DFT results

Compound & Case & Functional & Remark & Lowest segregation energy, referenced to a substitutional site in bulk IrAl (negative values favour segregation) [eV] \\
\hline
Ag substituting for Al at the Σ3 (111)[1-10] symmetric tilt grain boundary in CsCl-type IrAl & one solute atom per 0.62 nm² & RPBE & not checked against measurements & -0.51 \\